| compound | system | functional | remark | result |
|---|---|---|---|---|
| a-Si3N4 surface bearing 4.3 NH2 groups and 4.3 NH groups per nm² | reaction N-H* + Ru(EtCp)(dmpd) → N-Ru(EtCp)* + Hdmpd (Ru(EtCp)(dmpd) = (2,4-dimethylpentadienyl)(ethylcyclopentadienyl)ruthenium) at a full inhibitor layer of acetylacetone (enol) (bound by Hacac + NH2* → C5H7O2* + NH3; 3.4 per nm²), cell footprint 1.16 nm², gas pressure set to 10 Pa | transition-state theory on rev-vdW-DF2//r2SCAN+rVV10 | not checked against measurements; from a constrained structure, not a true saddle; its edge-sharing tetrahedra may be unusually reactive; one patch of a glass that a learned potential made; other bonds change too; the slab has a lower form; with estimated vibrations | Arrhenius parameter Ea for the rate constant from the adsorbed state at 250 °C 6.04 eV; log10 of the forward rate constant from the adsorbed state (s⁻¹) at 250 °C -43.9; log10 of the reactive sticking coefficient at 250 °C -57.6 |
| clean tungsten (110) surface | reaction HfI4 → HfI3* + I* at a full inhibitor layer of butanethiol (bound by BuSH → C4H9* + S* + ½ H2; 2.7 per nm²), less one molecule per cell,, cell footprint 1.48 nm², gas pressure set to 10 Pa | transition-state theory on optB88-vdW//r2SCAN+rVV10 | not checked against measurements; from a constrained structure, not a true saddle; the inhibitors move aside, over an unknown barrier; with estimated vibrations | Arrhenius parameter Ea for the rate constant from the adsorbed state at 250 °C 0.03 eV; log10 of the forward rate constant from the adsorbed state (s⁻¹) at 250 °C 12.9; common logarithm of the rate coefficient for the reverse process (per second) at 250 °C 11.7; log10 of the one-way (forward) rate per site in s⁻¹ at 250 °C, with no reverse reaction 3.9 |
| amorphous Al2O3 film surface with an areal OH density of 7.2/nm² | reaction O-H* + Si(nPr)Cl3 → O-Si(nPr)Cl2* + HCl (Si(nPr)Cl3 = trichloro(propyl)silane), cell footprint 1.11 nm², gas pressure set to 10 Pa | transition-state theory on r2SCAN+rVV10 | this method missed its lab check on sticking probabilities; includes a surface proton's move; one patch of a glass that a learned potential made; other bonds change too; the slab has a lower form | Arrhenius parameter Ea for the rate constant from the adsorbed state at 250 °C 0.11 eV; log₁₀ of the Arrhenius prefactor for the surface reaction starting from the adsorbed state, in s⁻¹, at 250 °C 12.5; log10 of the forward rate constant from the adsorbed state (s⁻¹) at 250 °C 11.4 |
| clean ruthenium (0001) surface | reaction [C4H9S]* + HfI4 → I* + [C4H9S]HfI3 at a full inhibitor layer of butanethiol (bound by BuSH → C4H9S* + ½ H2; 5.7 per nm²), cell footprint 1.57 nm², gas pressure set to 10 Pa | transition-state theory on rev-vdW-DF2//r2SCAN+rVV10 | not checked against measurements; a higher saddle may lie on the way; an inhibitor lifts off the surface, over an unknown barrier; from a constrained structure, not a true saddle; includes a rearrangement of the surface; the top may be a constrained point on the way into the layer; with estimated vibrations | Arrhenius parameter Ea for the rate constant from the adsorbed state at 250 °C 2.68 eV; log10 of the forward rate constant from the adsorbed state (s⁻¹) at 250 °C -13.4; common logarithm of the rate coefficient for the reverse process (per second) at 250 °C -12.7; log10 of the reactive sticking coefficient at 250 °C -28.4 |
| clean molybdenum (110) surface | reaction C2H5S* + H2 → C2H6S + H* at a full inhibitor layer of diethyl sulfide (bound by Et2S → C2H5S* + C2H5*; 2.6 per nm²), cell footprint 1.54 nm², gas pressure set to 10 Pa | transition-state theory on optB88-vdW//r2SCAN+rVV10 | r2SCAN+rVV10 missed its lab check on layers' densities and losses; the reference surface relaxed to a lower form; the saddle may be that of another motion | Arrhenius parameter Ea for the rate constant from the adsorbed state at 250 °C 0.66 eV; log10 of the forward rate constant from the adsorbed state (s⁻¹) at 250 °C 4.0; log10 of the reactive sticking coefficient at 250 °C -16.0 |
| amorphous SiO2 with a methylated surface, used as a model of SiOCH, having 2.8 Si-CH3 and 1.4 OH per square nanometer | reaction O-H* + RuCpEt(CO)2 → O-RuEt(CO)2* + CpH (RuCpEt(CO)2 = dicarbonyl(cyclopentadienyl)(ethyl)ruthenium), cell footprint 1.45 nm², gas pressure set to 10 Pa | transition-state theory on ωB97M-V//r2SCAN+rVV10 | r2SCAN+rVV10 missed its lab check on sticking probabilities; one patch of a glass that a learned potential made; the slab may have a lower form | Arrhenius parameter Ea for the rate constant from the adsorbed state at 250 °C 1.48 eV; log10 of the forward rate constant from the adsorbed state (s⁻¹) at 250 °C -1.4; common logarithm of the rate coefficient for the reverse process (per second) at 250 °C 8.7; log10 of the reactive sticking coefficient at 250 °C -14.2 |
| clean TiN(100) | reaction [C6H5N]H* + MoCp2H2 → [C6H5N]MoH(C5H5)2* + H2 (MoCp2H2 = bis(cyclopentadienyl)dihydridomolybdenum) at a full inhibitor layer of aniline (bound by aniline → C6H6N* + ½ H2; 4.5 per nm²), less one molecule per cell,, cell footprint 1.78 nm², gas pressure set to 10 Pa | transition-state theory on r2SCAN+rVV10 | not checked against measurements; a higher saddle may lie on the way; a spectator ligand has slipped on or left its metal; an unconfirmed saddle; with estimated vibrations | Arrhenius parameter Ea for the rate constant from the adsorbed state at 250 °C 3.59 eV; log₁₀ of the Arrhenius prefactor for the surface reaction starting from the adsorbed state, in s⁻¹, at 250 °C 12.3; log10 of the forward rate constant from the adsorbed state (s⁻¹) at 250 °C -22.3; log10 of the reactive sticking coefficient at 250 °C -35.5 |
| clean copper (111) surface | reaction Ru(tmm)(CO)3 → Ru(tmm)(CO)2* + CO* (Ru(tmm)(CO)3 = tricarbonyl(trimethylenemethane)ruthenium) at a full inhibitor layer of butylamine (bound by BuNH2 → C4H10N* + ½ H2; 6.1 per nm²), less one molecule per cell,, cell footprint 1.48 nm², gas pressure set to 10 Pa | transition-state theory on r2SCAN+rVV10 | not checked against measurements; an unconfirmed saddle; with estimated vibrations | Arrhenius parameter Ea for the rate constant from the adsorbed state at 250 °C 2.41 eV; log₁₀ of the Arrhenius prefactor for the surface reaction starting from the adsorbed state, in s⁻¹, at 250 °C 13.0; log10 of the forward rate constant from the adsorbed state (s⁻¹) at 250 °C -10.2; common logarithm of the rate coefficient for the reverse process (per second) at 250 °C 12.4; log10 of the one-way (forward) rate per site in s⁻¹ at 250 °C, with no reverse reaction -19.5 |
| hydroxylated monoclinic ZrO2(-111), with 4.5 bridging OH per nm², carrying the product of O-H* + Ru(tmm)(CO)3 → O-Ru(CO)3(tmm·H)* | reaction Ru(CO)3(tmm·H)* + H2 → Ru(CO)2(tmm·H)(H2)* + CO, cell footprint 1.33 nm², gas pressure set to 10 Pa | transition-state theory on r2SCAN+rVV10 | not checked against measurements; a lower path may exist; the ligand could probably leave far faster unaided | Arrhenius parameter Ea for the rate constant from the adsorbed state at 250 °C 0.97 eV; log₁₀ of the Arrhenius prefactor for the surface reaction starting from the adsorbed state, in s⁻¹, at 250 °C 14.2; log10 of the forward rate constant from the adsorbed state (s⁻¹) at 250 °C 4.8; common logarithm of the rate coefficient for the reverse process (per second) at 250 °C 12.7; log10 of the reactive sticking coefficient at 250 °C -9.6 |
| amorphous MoO3 surface bearing 4.1 OH groups per square nanometer, a model of the native oxide on Mo metal | reaction O-H* + butanal → O-(butanal·H)*, cell footprint 1.46 nm², gas pressure set to 10 Pa | transition-state theory on rev-vdW-DF2//r2SCAN+rVV10 | this method missed its lab check on sticking probabilities; an upper limit; from a constrained structure, not a true saddle; one patch of a glass that a learned potential made; with estimated vibrations | Arrhenius parameter Ea for the rate constant from the adsorbed state at 250 °C 0.52 eV; log10 of the forward rate constant from the adsorbed state (s⁻¹) at 250 °C 6.8; common logarithm of the rate coefficient for the reverse process (per second) at 250 °C 7.7; log10 of the one-way (forward) rate per site in s⁻¹ at 250 °C, with no reverse reaction 1.9 |
| amorphous HfO2 film surface with an areal OH density of 6.7/nm² | reaction O-H* + HfCl4 → O-HfCl3* + HCl at a full inhibitor layer of methanesulfonic acid (bound by MeSO3H + OH* → CH3SO3* + H2O; 4.2 per nm²), less one molecule per cell,, cell footprint 1.19 nm², gas pressure set to 10 Pa | transition-state theory on rev-vdW-DF2//r2SCAN+rVV10 | not checked against measurements; one patch of a glass that a learned potential made; the reference layer relaxed to a lower form; with estimated vibrations | Arrhenius parameter Ea for the rate constant from the adsorbed state at 250 °C 0.70 eV; log10 of the forward rate constant from the adsorbed state (s⁻¹) at 250 °C 6.3; log10 of the reactive sticking coefficient at 250 °C -2.5 |
| amorphous TiO2 film surface with an areal OH density of 4.1/nm² | reaction [C4H9S]* + Ru(tmm)(CO)3 → [C4H9S]Ru(tmm)(CO)2* + CO (Ru(tmm)(CO)3 = tricarbonyl(trimethylenemethane)ruthenium) at a full inhibitor layer of butanethiol (bound by BuSH + OH* → C4H9S* + H2O; 2.7 per nm²), cell footprint 1.46 nm², gas pressure set to 10 Pa | transition-state theory on optB88-vdW//r2SCAN+rVV10 | not checked against measurements; from a constrained structure, not a true saddle; one patch of a glass that a learned potential made; with estimated vibrations | Arrhenius parameter Ea for the rate constant from the adsorbed state at 250 °C 1.41 eV; log10 of the forward rate constant from the adsorbed state (s⁻¹) at 250 °C -0.9; common logarithm of the rate coefficient for the reverse process (per second) at 250 °C 10.1; log10 of the reactive sticking coefficient at 250 °C -10.4 |